{"formula": "Al", "case": "(001) surface plane, 14.1 Å thick layer", "lab value": "Al (Fm-3m): mean surface energy = 1.08 J/m² (solid at melting point)", "xc": "PET-OMat-S (machine-learned potential)", "E_surf [J/m^2]": 0.9}
{"formula": "hexagonal CdTe", "sg": "P6_3mc", "case": "(10-10) surface plane, 15.7 Å thick layer", "xc": "PET-OMat-S (machine-learned potential)", "E_surf [J/m^2]": 0.2}